DFT results

LDA gives TiPtNi2Si4 in Pm (at 5 GPa) a volume of 12.9 Å³ per atom.

LDA gives AlBAs2 in P-6m2 a density of states within about 0.4 eV of the Fermi level of 0.353 states/eV per atom.